Calculated properties

Task: estimate the HSE result for palladium on the silicon site in 4H-SiC in No. 186 (4H polytype, charge -2, spin 1, on the hexagonal site of Si, about C3v symmetry, nucleus: C with 4 Si at 1.87 to 1.90 Å, 4.77 Å from the atom with the most spin, mean of 6 alike) (remark: the ground state is unsure).
Answer: principal ¹³C hyperfine coupling constant of smallest magnitude 6.99 MHz, ¹³C hyperfine tensor eigenvalue with the second-largest absolute value 7.05 MHz, ¹³C hyperfine tensor eigenvalue with the largest absolute value 11.3 MHz and core-polarization contribution to the ¹³C isotropic hyperfine coupling constant -1.34 MHz